1. Ir8Ni (space group No. 139): PBEsol + spin-orbit coupling ρ_a(300 K) 19 μΩ·cm, resistivity ρ_c at T = 300 K 18 μΩ·cm
2. GaZr4C2 (space group No. 63): DFT (r2SCAN) ρ_a(300 K) 24 μΩ·cm, ρ (I ∥ b) at 300 K 44 μΩ·cm, resistivity ρ_c at T = 300 K 66 μΩ·cm
3. Al8Cr4La (space group No. 139): DFT-PBEsol ρ_a(300 K) 65 μΩ·cm, resistivity ρ_c at T = 300 K 260 μΩ·cm
4. GaInAg2Sr (space group No. 44): DFT (r2SCAN) ρ_a(300 K) 23 μΩ·cm, ρ (I ∥ b) at 300 K 18 μΩ·cm, resistivity ρ_c at T = 300 K 18 μΩ·cm
5. AlTi4CN2 (space group No. 194): DFT (r2SCAN) ρ_a(300 K) 84 μΩ·cm, resistivity ρ_c at T = 300 K 140 μΩ·cm
6. NiPt (space group I41/amd): DFT-PBEsol ρ_a(300 K) 5.8 μΩ·cm, resistivity ρ_c at T = 300 K 7.7 μΩ·cm
7. C49-TiSi2: DFT (r2SCAN) ρ_a(300 K) 14 μΩ·cm, ρ (I ∥ b) at 300 K 37 μΩ·cm, resistivity ρ_c at T = 300 K 13 μΩ·cm [observed: resistivity 60 μΩ cm (C49), resistivity 75 μΩ cm (C49, approximate)]
8. SnPt2Tm (space group No. 194): DFT (r2SCAN) ρ_a(300 K) 13 μΩ·cm, resistivity ρ_c at T = 300 K 38 μΩ·cm
9. TiGe2 (space group No. 63): DFT (r2SCAN) ρ_a(300 K) 21 μΩ·cm, ρ (I ∥ b) at 300 K 65 μΩ·cm, resistivity ρ_c at T = 300 K 20 μΩ·cm [observed: TiGe2 (Fddd): resistivity 20 μΩ cm]
10. InLi2 (space group No. 63): DFT (r2SCAN) ρ_a(300 K) 16 μΩ·cm, ρ (I ∥ b) at 300 K 22 μΩ·cm, resistivity ρ_c at T = 300 K 11 μΩ·cm
11. Cd3Y (space group No. 63): DFT (r2SCAN) ρ_a(300 K) 27 μΩ·cm, ρ (I ∥ b) at 300 K 19 μΩ·cm, resistivity ρ_c at T = 300 K 15 μΩ·cm
12. CaPdPb (space group P-62m): PBEsol + spin-orbit coupling ρ_a(300 K) 43 μΩ·cm, resistivity ρ_c at T = 300 K 46 μΩ·cm
13. MgAu2Ga (space group P63/mmc): DFT (r2SCAN) ρ_a(300 K) 6.7 μΩ·cm, resistivity ρ_c at T = 300 K 19 μΩ·cm
14. PdCoP (space group No. 129): DFT (r2SCAN) ρ_a(300 K) 25 μΩ·cm, resistivity ρ_c at T = 300 K 22 μΩ·cm
15. AuCa (space group No. 63): PBEsol + spin-orbit coupling ρ_a(300 K) 25 μΩ·cm, ρ (I ∥ b) at 300 K 22 μΩ·cm, resistivity ρ_c at T = 300 K 12 μΩ·cm
16. Sn4Cu4Pr3 (space group No. 71): DFT (r2SCAN) ρ_a(300 K) 17 μΩ·cm, ρ (I ∥ b) at 300 K 33 μΩ·cm, resistivity ρ_c at T = 300 K 38 μΩ·cm